Simulation summary

wurtzite aluminum nitride, Y_Al-Y_Al complex, charge -1, spin 1/2, about Cs symmetry, nucleus: Al with 4 N at 1.82 to 1.91 Å, 3.13 Å from the atom with the most spin, mean of 2 alike / r2SCAN on HSE06 geometries (remark: the isotropic part lacks core polarization) / ²⁷Al Fermi contact coupling A_iso: 23.1 MHz / ²⁷Al dipolar hyperfine coupling b (A_∥ = a_iso + 2b): 0.92 MHz
reaction Ir(C2H4)2(acac)* → Ir(CH3C(O)CC(CH3)O)(C2H4)2* + H* on Ir(111) precovered with 15.5 Zn per nm², 1.61 nm² cell, acac: acetylacetonate / rev-vdW-DF2 (remark: this method missed its lab check on clean surfaces' barriers; the barrier may be far too high, as the path may not begin at the reactant's lowest pose) / activation barrier relative to the adsorbed reactant: 1.54 eV / transition-state energy referenced to the vapor-phase reactant: 0.71 eV
amorphous ternary oxide containing gallium and zinc in a mole ratio of 1 to 1, Zn atom (bonded to 4 O; 3.76 Å from the defect) at an O vacancy (charge 0; the missing O was bonded to 1 Ga and 2 Zn; nearest metals Ga at 1.5 Å, Zn at 1.6 Å, Zn at 1.8 Å, Zn at 2.9 Å and Zn at 3.8 Å) / r2SCAN (remark: such values missed their lab check; a learned potential made the glass; the sign means little, as η is near 1) / zinc-67 quadrupolar coupling C_Q: -10.5 MHz / asymmetry parameter of the nuclear quadrupole interaction: 0.93
Ca-substituted wurtzite ZnO (25% cation-site substitution), (0001) film, biaxial strain ε = +2%, one quasi-random cation arrangement in a Zn₃₆Ca₁₂O₄₈ cell / r2SCAN+rVV10 / effective coordination number of Zn: 4.0 / mean bond length at Zn sites: 1.990 Å / effective coordination number of Ca: 4.3 / mean bond length at Ca sites: 2.245 Å / effective coordination number of O: 3.7 / mean bond length at O sites: 2.026 Å
H at an interstitial site in low-density amorphous InGaZnO₄, ρ = 5.24 g cm⁻³, N = 168 atoms, sample 8 / HISS + transition-state theory with r2SCAN prefactors (remark: a learned potential made the glass; the activation energy is too high, to judge by measurements) / log₁₀(D₀ / cm² s⁻¹) for charge state +1, 100–400 °C: -1.2
zinc-blende gallium arsenide, point defect Ptᵢ, neutral, defect concentration 1 × 10²⁰ cm⁻³ / HSE06 (partly with r2SCAN force constants) + T-matrix and Boltzmann transport (remark: the same calculation in r2SCAN missed its lab check; rough, as an atom is too loosely held to be harmonic) / drop in κ_lat at room temperature: 61 % / defect contribution to the thermal resistivity at room temperature: 34 m K/kW
amorphous SiO₂ surface with 4.1 OH groups per nm², band of the N-C stretch of CH3 bonded to N (mixed with the N-C stretch of CH2 bonded to C and N; the higher in wavenumber of 2 such; one mode per cell) at the reacting site before the step O-H* + O-Hf(NEtMe)3* → (O)2Hf(NEtMe)2* + HNEtMe (earlier: Hf(NEtMe)4 binds at O-H and loses NEtMe as HNEtMe), 1.5 nm² surface cell / r2SCAN+rVV10 (remark: not checked against measurements; one small patch, and a learned potential made the glass) / infrared band strength per cell for out-of-plane polarisation: 0.0 km/mol
bare tetragonal SrTiO3(001), SrO-ended, ordered monolayer of the alcohol C18H38O (R-OH → RO* + H*, R = octadecyl, H* on a surface anion), surface density 3.3 molecules per nm², 1 in each cell / r2SCAN+rVV10 on rev-vdW-DF2 geometries (remark: not checked against measurements) / grafting energy per molecule from the vapour onto the ungrafted surface (favourable when negative): -2.88 eV
RuCl₂(CO)₃(a) → RuCl(CO)₃(a) + Cl(a) on RuAl(110)-Al/Ru / r2SCAN+rVV10//rev-vdW-DF2 (remark: this method puts whole depositions too far uphill; the slab's lower magnetic state isn't used) / Δ_rE for separately adsorbed species: -0.86 eV
Lu-substituted polar orthorhombic Hf₀.₅Zr₀.₅O₂ with Lu on 6.25% of cation sites and 1.56% of the O sites vacant to compensate it, uniform switching with polar-spacer interchange, (111) film, ε_biax = -2%, one quasirandom Hf₁₅Zr₁₅Lu₂O₆₃ cell / r2SCAN+rVV10 (remark: not checked against measurements) / ferroelectric switching barrier: 46.2 meV per formula unit / E_reversed − E_initial (dopants fixed in place): 17.0 meV per formula unit / P_sp (half the switching charge along c): 53.5 μC cm⁻² / out-of-plane spontaneous polarisation: 31.9 μC cm⁻²
CuAu-ordered GaAlAs2 [P-4m2], Sr on Ga's site, an ordered alloy / r2SCAN / nearest-neighbour Sr–As distance, charge state 0: 2.86 Å / Δr(Sr) from the lattice site, q = 0: 0.43 Å / nearest-neighbour Sr–As distance, charge state -1: 2.88 Å / Δr(Sr) from the lattice site, q = -1: 0.48 Å
1.4×10²¹ cm⁻³ Si-doped InAlP₂ (P-4m2 host, Al-site dopant fraction 12.5%), ordered-alloy model without spin-orbit coupling, periodic arrangement of neutral dopant atoms, undoped bulk r2SCAN cell dimensions / r2SCAN (remark: the same calculation in HSE06 missed its lab check) / calculated electron-induced band gap change in the pristine host (jellium model, equal carrier density): -0.021 eV
InP(110) (clean surface), reaction SbH3(g) → SbH2* + H* (dissociative adsorption; SbH2 goes to the In atom and H to the P atom) at two bonded surface atoms (bare In and bare P), cell area 1.47 nm² / r2SCAN+rVV10 (remark: charges from the smooth valence density) / Bader charge on the reacting P atom in the transition state: -0.76 e / Bader charge on the reacting In atom in the transition state: 0.82 e / Bader charge on the reacting Sb atom in the transition state: 0.53 e / Bader charge on the reacting H atom in the transition state: -0.06 e
Pb-substituted GaN (P63mc, Ga-site dopant fraction 1.39%, dopant density 6.1×10²⁰ cm⁻³), neutral dopants arranged periodically, fixed undoped r2SCAN cell, without spin-orbit interaction / LAK on r2SCAN geometries (remark: not checked against measurements; one dopant per cell can't show mixed charge states) / number of free charge carriers in the host bands per impurity atom: 0.00
Cl_ad on the Si-terminated NiSi₂(111) slab already bearing 1.7 PF₃ adsorbates per nm², supercell area of 1.15 nm² / rev-vdW-DF2 (remark: an adsorbed state may be short-lived) / minimum adsorbate–surface Cl–Si distance: 2.11 Å
rhodium aluminide (RhAl) [Pm3̄m, no. 221], vacancy-assisted yttrium migration, Rh-site substitutional–vacancy pair, vacancy also on the Rh site / r2SCAN / Bader charge on Y in the most stable configuration: 1.33 e / m_Y, lowest-energy state: 0 μB / relaxation volume in the lowest-energy state: 11.7 Å^3 / shortest Y-Al distance in the lowest-energy state: 2.75 Å / shortest Y-Rh distance in the lowest-energy state: 2.87 Å
HfO2 [Pca21], Si on Hf's site next to Ta on Hf's site, charge -2, spin 1/2, about C1 symmetry, nucleus: Hf with 7 O at 2.03 to 2.25 Å, 3.48 Å from the atom with the most spin / HSE06 (remark: hardly checked against measurements for such a metal; the electron may be partly the host's own; the isotropic part lacks core polarization) / ¹⁷⁷Hf Fermi contact hyperfine interaction: 11.5 MHz / ¹⁷⁷Hf dipolar HFC A_dip (A∥ = A_iso + 2A_dip): 0.38 MHz
dangling bond on an As atom bonded to one Al, one Ga and one In, near the interface of Al₂O₃ with As-terminated In₀.₅Ga₀.₅As(001), 1.1 Å into the In0.5Ga0.5As from interface 1, the upper As-terminated (001) face of In0.5Ga0.5As against Al2O3, total charge 0, reaction: As-H + H′2 → As-H′ + HH′ / HSE06 (remark: one path at one site in one model; an end point may not be fully relaxed; more than one step, with one saddle converged; not checked against measurements) / transition-state energy E_TS referenced to the isolated neutral passivated dangling bond and H₂(g): 1.41 eV
the reaction Ru(EtCp)(dmpd)* → Ru(dmpd)* + (EtCp)* on Ru(0001) precovered with 7.5 NH per nm², 1.59 nm² cell, dmpd: 2,4-dimethylpentadienyl / RPBE//rev-vdW-DF2 (remark: the layer has a lower arrangement that the search missed; DFT didn't follow the whole path; the reactant is unbound in this method, so this means little) / activation barrier relative to the adsorbed reactant: 2.59 eV
Al(CH₃)₃* dissociation into Al(CH₃)₂* and CH₃* on Cl-precovered Rh(211) (5.6 Cl/nm²), supercell area of 1.07 nm² / harmonic transition-state theory on r2SCAN+rVV10//rev-vdW-DF2 (remark: the same calculation in rev-vdW-DF2 missed its lab check on clean surfaces' barriers; the saddle has no imaginary mode on a rigid slab; the layer rearranges into a higher form than its reference, and a lower one may exist; the slab's lower magnetic state isn't used; may be too fast, as any rise to the separated fragments isn't counted) / log10 of the reactive sticking coefficient at 300 °C, neglecting site blocking by the layer: 0.0
Si₂Cl₆ adsorbed at 3.8 CO nm⁻² precoverage on the Ni-terminated δ-Ni₂Si(100) surface (axes b<a<c), supercell area of 1.05 nm² / r2SCAN+rVV10//rev-vdW-DF2 (remark: the same calculation in rev-vdW-DF2 missed its lab check on clean surfaces; it binds differently on the clean surface) / adsorption energy difference from the bare surface (positive if weaker): 0.61 eV
8-formula-unit BaTiO₃ perovskite supercell with 1 La substituted for Ba and 1 Ga for Ti, single SQS, zero stress, space group R3m / LDA (remark: not checked against measurements) / calculated VBM–CBM gap: 2.06 eV
HZO (HfZrO₄) [Pc, no. 7], C_O-W_Hf complex, polar orthorhombic phase, Hf and Zr in alternate (001) planes, charge 0, on the O site with 2 Hf at 2.04 to 2.13 Å and 1 Zr at 2.17 Å, atom: C with 1 W at 1.78 Å, 1 Hf at 2.28 Å and 1 Zr at 2.31 Å, part of the defect / r2SCAN ΔSCF (remark: such values missed their lab check) / C 1s core-level shift with respect to C_O in the -2 charge state: 1.85 eV / initial-state term of ΔE_B(C 1s) (reference: C on the O site, defect charge -2): 1.71 eV / final-state component of the C 1s CLS (vs. C_O with q = -2): 0.14 eV
amorphous In-Ga-Zn oxide (In:Ga:Zn = 3:1:1), In atom (bonded to 5 O; 3.46 Å from the defect) at an O vacancy (charge +2; the missing O was bonded to 2 In and 2 Zn; nearest metals In at 2.0 Å, In at 2.2 Å, Zn at 2.6 Å, Zn at 2.9 Å and Zn at 3.1 Å) / r2SCAN (remark: not checked against measurements; a learned potential made the glass; includes a lasting rearrangement of the glass; without the cell's charged background, about 0.2 eV higher per unit of positive charge; with the core hole its sign may differ) / ΔE_B(In 1s, initial state) with respect to the pristine-film In average: 0.16 eV / initial-state In 1s core-level binding energy shift relative to the same atom in the defect-free structure: 0.10 eV